{"compound": "Rb3NpF6", "space_group": "P21/c", "system": "237Np Mössbauer spectrum", "method": "r2SCAN meta-GGA", "Np isomer shift relative to NpAl2 [mm/s]": 35}
{"compound": "cobalt platinum neptunium oxide CoPtNpO6", "space_group": "P-31c", "system": "Mössbauer signal from 237Np nuclei", "method": "r2SCAN meta-GGA", "Np isomer shift relative to NpAl2 [mm/s]": -57}
{"compound": "RbNp(PO4)2", "space_group": "C2/m", "system": "Mössbauer signal from 237Np nuclei", "method": "r2SCAN meta-GGA", "Np isomer shift relative to NpAl2 [mm/s]": -36}
{"compound": "sodium yttrium neptunium sulfide Na3Y3NpS8", "space_group": "R-3m", "system": "Mössbauer signal from 237Np nuclei", "method": "r2SCAN meta-GGA", "Np isomer shift relative to NpAl2 [mm/s]": -4}
{"compound": "Np-Al compound NpAl3", "space_group": "Pm-3m", "system": "Mössbauer signal from 237Np nuclei", "method": "r2SCAN meta-GGA", "Np isomer shift relative to NpAl2 [mm/s]": 0.00}
{"compound": "Ba2RhNpS6", "space_group": "C2/m", "system": "237Np Mössbauer spectrum", "method": "r2SCAN meta-GGA", "Np isomer shift relative to NpAl2 [mm/s]": -19}
{"compound": "Np2BrF6", "space_group": "C2/m", "system": "Mössbauer signal from 237Np nuclei", "method": "r2SCAN meta-GGA", "Np isomer shift relative to NpAl2 [mm/s]": 16}
{"compound": "rubidium uranium neptunium sulfide Rb3U3NpS8", "space_group": "R-3m", "system": "Mössbauer signal from 237Np nuclei", "method": "r2SCAN+rVV10", "Np isomer shift relative to NpAl2 [mm/s]": 16}
{"compound": "Np(IO3)4", "space_group": "P42/n", "system": "Mössbauer signal from 237Np nuclei", "method": "r2SCAN+rVV10", "Np isomer shift relative to NpAl2 [mm/s]": -6}
{"compound": "K3NpSb2Te6", "space_group": "C2/m", "system": "Mössbauer signal from 237Np nuclei", "method": "r2SCAN+rVV10", "Np isomer shift relative to NpAl2 [mm/s]": 23}
{"compound": "cesium rubidium neptunium sulfide CsRb3Np2S6", "space_group": "C2/m", "system": "Mössbauer signal from 237Np nuclei", "method": "r2SCAN+rVV10", "Np isomer shift relative to NpAl2 [mm/s]": -2}
{"compound": "rubidium strontium neptunium oxide Rb3Sr2NpO6", "space_group": "C2/m", "system": "Mössbauer signal from 237Np nuclei", "method": "r2SCAN meta-GGA", "Np isomer shift relative to NpAl2 [mm/s]": -35}
{"compound": "neptunium molybdenum oxide NpMoO4", "space_group": "Cmmm", "system": "Mössbauer signal from 237Np nuclei", "method": "r2SCAN meta-GGA", "Np isomer shift relative to NpAl2 [mm/s]": -28}
{"compound": "BiNiNpO6", "space_group": "P-31c", "system": "237Np Mössbauer spectrum", "method": "r2SCAN meta-GGA", "Np isomer shift relative to NpAl2 [mm/s]": -80}
{"compound": "cesium thorium neptunium selenide Cs3ThNp2Se6", "space_group": "C2/m", "system": "Mössbauer signal from 237Np nuclei", "method": "r2SCAN+rVV10", "Np isomer shift relative to NpAl2 [mm/s]": 25}
{"compound": "sodium neptunium vanadium selenide Na3Np2VSe6", "space_group": "C2/m", "system": "Mössbauer signal from 237Np nuclei", "method": "r2SCAN meta-GGA", "Np isomer shift relative to NpAl2 [mm/s]": 13}